Calculations on CH$_3$SH at a Ge dimer site on Ge(100) with CCSD(T) embedded in MP2 yield a binding energy of the intact molecule of 0.815 eV, a barrier to moving the hydrogen of 0.223 eV, a binding energy of the split molecule of 2.31 eV and an energy released on splitting of 1.49 eV. Calculations on CF$_3$AsH$_2$/Si(100) (Ge–Ge dimer site, strain ε = −2%) with PySCF (PBE-D3) yield a binding energy of the intact molecule of 0.579 eV, a barrier to moving the hydrogen of 0.370 eV, a binding energy of the split molecule of 2.15 eV and an energy released on splitting of 1.57 eV. Calculations on CF$_3$PH$_2$ adsorbed on a Ge–Ge dimer of the Ge(100) surface under +3% strain with PySCF (PBE-D3) yield a binding energy of the intact molecule of 0.722 eV, a barrier to moving the hydrogen of 0.386 eV, a binding energy of the split molecule of 1.94 eV and an energy released on splitting of 1.22 eV. Calculations on CH$_3$SeH/Si(100) (Ge–Ge dimer site, strain ε = −3%) with PySCF (PBE-D3) yield a binding energy of the intact molecule of 0.979 eV, a barrier to moving the hydrogen of 0.087 eV, a binding energy of the split molecule of 2.26 eV and an energy released on splitting of 1.29 eV.